DFT results

CuAlTeO6 (100) surface [P42nm], 3 O termination above CuAlTe, pattern: 2 of 2 that end so, from the bulk band edges by DFT-HSE06 → ionization potential 9.1 eV
Pt2SeS3 [C2/m] by DFT-HSE06 → calculated layer band gap 2.30 eV